{"compound": "TiNb₂CN₂", "space_group": "P3̄m1, #164", "method": "MACE-MPA-0 (machine-learned potential)", "bulk modulus [GPa]": 297}
{"compound": "WZrS₂Te₂", "space_group": "P6̄m2, #187", "method": "rVV10", "bulk modulus [GPa]": 43}
{"compound": "HfV2TaN4", "space_group": "P3m1", "method": "PET-OMAD-S (machine-learned potential)", "bulk modulus [GPa]": 294}
{"compound": "GaSc₂N₃", "space_group": "I4/mmm, #139", "method": "PET-MAD-S 1.6 (machine-learned potential)", "bulk modulus [GPa]": 199}